Simulation summary

tetragonal InZnY2 (110) surface (space group P4/mmm, tetragonal), 5.1 Å film | HSE06 (remark: doubtful) | mean density of states in a window of roughly ±0.2 eV centred on E_F 0.899 states/eV per atom
trigonal Bi2Hg (10-11) surface (space group P-3m1, trigonal), 9.4 Å film | PBEsol | surface energy per unit area 0.32 J m⁻²
Ca2Rh2As (space group P-1), P substituting for As, 1 in 6 | r2SCAN | a 5.616 angstrom | b-axis lattice constant 5.616 angstrom | c-axis lattice parameter 7.530 angstrom | average distance from the dopant site to its 4 nearest neighbors 2.317 angstrom | atomic volume change ΔΩ/Ω_0 -0.508 %
hexagonal Mo2WTaSe8 (space group P-6m2, hexagonal), chromium substitutional on molybdenum (CrMo), 1 in 6 | PBEsol (remark: doubtful: it includes the strain energy of another functional's geometry) | substitutional energy 0.81 eV
Y4Rh3Bi8 (space group P-4m2) | optB88-vdW | mean density of states in a window of roughly ±0.4 eV centred on E_F 0.646 states/eV per atom
tetragonal PtSr2NSb (space group P4/mmm, tetragonal), neutral missing antimony atom (VSb), 30-atom cell | PBEsol | mean density of states in a window of roughly ±0.4 eV centred on E_F 0.297 states/eV per atom
CdTi2C MAX phase, neutral missing titanium atom (VTi), 32-atom cell | r2SCAN | average outward breathing displacement of the defect's nearest neighbours 0.092 angstrom | greatest distance moved by any host atom 0.117 angstrom
hexagonal InNi2CoSb (space group P-6m2, hexagonal) | r2SCAN | heat of formation 0.01 eV atom⁻¹
BaNiO3 (space group P63mc), (11-20) surface, 11.2 Å film | OFR2 | ionization energy 4.67 eV
orthorhombic FeNbGe (010) surface (space group Pnma, orthorhombic), 9.5 Å film | HSE12s | calculated E_g 0.00 eV
TiAuZn2, (110) film, about 9 Å thick | rVV10 | WF 4.79 eV
tetragonal NiPd3Co2Fe6 (space group P4mm, tetragonal), copper substitutional on cobalt (CuCo) (site 2 of 2), 25% Cu | MS0 | mean density of states in a window of roughly ±0.4 eV centred on E_F 0.613 states/eV per atom | spin polarisation of the electronic states near the Fermi level -50.82 % | total spin moment m_s of the cell 43.88 Bohr magnetons | maximum spin magnetic moment on a single atom 3.082 Bohr magnetons